At the HSE06 hybrid DFT level, a Mn substitutional on Sn (Mn_Sn) in tetragonal rutile SnO2 (charge -1, spin 2, about C2h symmetry, nucleus: Mn with 6 O at 1.95 to 2.12 Å, part of the defect and with the most spin) (remark: not checked against measurements) shows a ⁵⁵Mn quadrupole coupling constant C_Q of 67.3 MHz and a η of 0.67.
According to r2SCAN on HSE06 geometries, a Mn substitutional on Ga (Mn_Ga) in Ga1 In1 O4 Zn1 (space group #10) (Ga and Zn ordered in rows, charge -1, spin 5/2, about Cs symmetry, nucleus: Mn with 5 O at 2.06 to 2.27 Å, part of the defect and with the most spin) (remark: not checked against measurements; rough, as it's sensitive to the k-mesh; the sign means little, as η is near 1) has a ⁵⁵Mn quadrupole coupling constant C_Q of -12.3 MHz.
According to HSE06 hybrid DFT, Mn on Ga's site next to interstitial Be in wurtzite GaN (space group P63mc) (charge +2, spin 2, about Cs symmetry, nucleus: Mn with 4 N at 1.93 to 2.21 Å, part of the defect and with the most spin) (remark: not checked against measurements) has a ⁵⁵Mn quadrupole coupling constant C_Q of 77.6 MHz and a η of 0.23.
According to DD-PBE0 on HSE06 geometries, Mn on Mg's site in MgO (space group Fm-3m) (charge +1, spin 2, about D4h symmetry, nucleus: Mn with 6 O at 1.98 to 2.17 Å, part of the defect and with the most spin) (remark: not checked against measurements) has a ⁵⁵Mn quadrupole coupling constant C_Q of -61.5 MHz.
At the DD-PBE0 on HSE06 geometries level, a Mn substitutional on Zr (Mn_Zr) in monoclinic ZrO2 (space group #14) (charge -1, spin 2, about C1 symmetry, nucleus: Mn with 6 O at 1.89 to 2.28 Å, part of the defect and with the most spin) (remark: not checked against measurements) shows a ⁵⁵Mn quadrupole coupling constant C_Q of -45.3 MHz.
According to r2SCAN on HSE06 geometries, a Mn substitutional on Ti (Mn_Ti) in tetragonal SrTiO3 (charge 0, spin 3/2, about C1 symmetry, nucleus: Mn with 6 O at 1.86 to 1.96 Å, part of the defect and with the most spin) (remark: not checked against measurements; some of the distortion may be the host's own; its structure isn't quite that of the measured centre) has a ⁵⁵Mn quadrupole coupling constant C_Q of 0.94 MHz.